Computed values

rev-vdW-DF2//r2SCAN+rVV10 run on bare molybdenum(110), reaction [C5H7O2]* + Mo(C6H6)2 → [C5H7O2]Mo(C6H6)* + C6H6 at a full inhibitor layer of acetylacetone (enol) (bound by Hacac → C5H7O2* + ½ H2; 3.3 per nm²), 1.54 nm² cell (remark: not checked against measurements; from a constrained structure, not a true saddle; the true top may be higher) finished: barrier height measured from the adsorbed state = 1.66 eV
binary-encounter-Bethe (BEB) theory on Hartree-Fock orbitals with an ωB97M-V threshold run on gaseous WI6, name: tungsten hexaiodide (remark: not checked against measurements; Hartree-Fock's electronic state may differ from DFT's) finished: σ_ion (total, electron impact, 10 eV) = 1.30 Å², σ_ion (total, electron impact, 12 eV) = 5.11 Å², σ_ion (total, electron impact, 15 eV) = 11.6 Å², σ_ion (total, electron impact, 20 eV) = 20.9 Å², σ_ion (total, electron impact, 30 eV) = 30.6 Å², σ_ion (total, electron impact, 50 eV) = 35.8 Å²
r2SCAN + SOC run on Zr5AgPb3 (space group P63/mcm), r2SCAN structure finished: resistivity–mean free path product for transport along a, constant-λ approximation = 45.4 ×10⁻¹⁶ Ω m², ρλ along the c axis at constant λ = 10.8 ×10⁻¹⁶ Ω m², product of bulk resistivity and electron mean free path ρ0λ (constant λ, conductivity averaged over directions) = 22.0 ×10⁻¹⁶ Ω m²
ωB97M-V//ωB97X-D3(BJ) run on gaseous MoCl2(NCMe), name: (acetonitrile)dichloromolybdenum finished: ΔE_relax (cation, neutral geometry → rearranged cation geometry) = -1.11 eV